DFT results

the reaction CH3CH2CH3* → CH3CH2CH2* + H* on Si-terminated tetragonal WSi2(112) was studied in rev-vdW-DF2 (remark: not checked against measurements), where its reaction energy with each species adsorbed separately equals -0.86 eV.